Simulation summary

| Crystal | Method | Remark | Result |
|---|---|---|---|
| Fm-3m PbS(100)/Fm-3m PbSe(100) heterojunction | r2SCAN+rVV10 with HSE06 band edges | - | valence offset (film less substrate) -0.03 eV |
| F-43m ZnSe(110) on I-42d CdSnP2(110) | r2SCAN+rVV10 | not checked against measurements | valence offset (film less substrate) -0.40 eV; conduction offset (film less substrate) 0.54 eV |
| P63mc CdS(11-20)/R-3m MgCN2(01-12) heterojunction | r2SCAN+rVV10 with HSE06 band edges | - | valence offset (film less substrate) 0.18 eV; conduction offset (film less substrate) -2.65 eV |
| P-4m2 AlGaAs2(112) [zincblende (110)]/P21/c La2Si2O7(011) heterojunction | r2SCAN+rVV10 with HSE06 band edges | - | valence offset (film less substrate) 2.64 eV; conduction offset (film less substrate) -2.56 eV |
| P21/m TiS3(001)/R32 Ga7Te10(01-12) heterojunction | r2SCAN+rVV10 with HSE06 band edges | - | valence offset (film less substrate) 0.51 eV; conduction offset (film less substrate) 0.11 eV |
| P-3m1 TiS2(0001)/I-42d SiO2(101) heterojunction | r2SCAN+rVV10 with HSE06 band edges | - | valence offset (film less substrate) 4.36 eV; conduction offset (film less substrate) -2.85 eV |
| R-3m B(01-12)/Fm-3m CaO(100) heterojunction | r2SCAN+rVV10 with HSE06 band edges | - | valence offset (film less substrate) 3.53 eV; conduction offset (film less substrate) 0.28 eV |
| P-4m2 HgCdTe2(112) [zincblende (110)]/I-42d ZnSnSb2(110) heterojunction, coincidence cell 4 | r2SCAN+rVV10 | not checked against measurements | valence offset (film less substrate) -0.40 eV; conduction offset (film less substrate) -0.40 eV |
| P-4m2 AlGaAs2(100) [zincblende (110)]/Ibam Ba2ZnAs2(010) heterojunction | r2SCAN+rVV10 with HSE06 band edges | - | valence offset (film less substrate) -0.76 eV; conduction offset (film less substrate) -0.13 eV |
| R-3m Ba3Nb2O8(0001)/Pmc21 AlInN2(100) [wurtzite (11-20)] heterojunction | r2SCAN+rVV10 with HSE06 band edges | - | valence offset (film less substrate) -2.19 eV; conduction offset (film less substrate) 1.48 eV |
| I4/mmm CaO2(001)/P4/nmm WO3(001) heterojunction | r2SCAN+rVV10 with HSE06 band edges | - | valence offset (film less substrate) 0.86 eV; conduction offset (film less substrate) 4.30 eV |
| P4/nmm ThOTe(001) on I41/amd TbPO4(110) | r2SCAN+rVV10 with HSE06 band edges | 4f levels left out | valence offset (film less substrate) 3.07 eV; conduction offset (film less substrate) -4.30 eV |